Calculated properties

formula  symmetry  case  method  substitutional energy [eV]
GeSi7  P-4m2  Co substituting for Si (site 3 of 4), 1 in 28  DFT-r2SCAN  1.76